[GGA-PBEsol] Ta3Ti2VC6 in P-1, W incorporated on the Ta sublattice (site 2 of 2), 1 out of 6: substitutional energy = 1.36 eV
[PET-OMat-S (machine-learned potential)] NiAl in I4_1/amd, Zn incorporated on the Al sublattice, 1 out of 18: substitutional energy = 0.68 eV
[HSE06] NbRh in P4/mmm, Sb incorporated on the Rh sublattice, 1 out of 16 (remark: doubtful): substitutional energy = -0.21 eV
[vdW-DF2] L12 PdCu3, Sb incorporated on the Pd sublattice, 1 out of 8 (remark: doubtful: it includes the strain energy of another functional's geometry): substitutional energy = 1.42 eV